Calculated properties

AgBiCuO4 (space group Imma); r2SCAN+U; magnetisation μ_0M 0.12 T; electron spin polarisation at ε_F -6 %